Within r2SCAN+rVV10, a parallel bilayer of GaSe-type AlSe on PtSe2 sliding from AbC AbbA to AbC BccB stacking (sites lettered from the bottom, anions in capitals, strained to a common lattice) (remark: not checked against measurements) is found to have a ΔE_slide out of AbC BccB stacking of 15.15 meV per unit cell, a sliding barrier per area (out of AbC BccB stacking) of 1.268 meV/Å², a sliding barrier height leaving AbC AbbA stacking of 13.30 meV per unit cell and a peak interlayer shear stress (out of AbC BccB stacking) of 278 MPa. Within r2SCAN+rVV10, a bilayer of α-In₂Se₃-type In₂S₃ (fourfold side up) on α-In₂Se₃-type In₂S₃ (fourfold side down) sliding from AbBcA BaCcB to AbBcA CbAaC stacking (at -4% biaxial strain, sites lettered from the bottom, anions in capitals) (remark: not checked against measurements; a layer's own planes slip at some shifts, so it may keep its form only by symmetry; a change to the β form may be easier than sliding) is found to have an energy barrier for interlayer sliding of 15.96 meV per unit cell and an activation energy per unit area for layer sliding of 1.337 meV Å⁻².